First-principles data

When the gas-phase ion-pair formation e⁻ + CrO2Et2 → Cr(O)Et2⁺ (rearranged) + O⁻ + e⁻ is calculated with r2SCAN-D4//ωB97X-D3(BJ) (remark: not checked against measurements; the double hybrid and the other functionals disagree), the thermodynamic threshold (T = 0 K) is 11.32 eV.

When the gas-phase dissociative electron attachment e⁻ + Fe(OAc)3 → Fe(OAc)2 + OAc⁻ is calculated with r2SCAN-D4//ωB97X-D3(BJ) (remark: not checked against measurements), the thermodynamic threshold (T = 0 K) is 0.30 eV.